First-principles data

Calculations on interstitial-type O defect near the boundary of non-crystalline Al2O3 on non-crystalline SiO2 (2.0 Å from interface 1 in a-Al2O3, bonded to 3 Al for q = +2 and to 4 Al for q = -2) with HSE06 (remark: one site in one model; the defect moves or rebonds away from this site; this method missed its lab check) yield an isotropic hyperfine coupling constant A_iso of the 17O nucleus with the most spin density, charge state +1 of -55.6 MHz.